Calculated properties

## Ti₃Ir₂Pd intermetallic in P4/mmm, (101) facet, film 11.1 angstroms in thickness
GGA-PBEsol results
work function Φ: 4.24 eV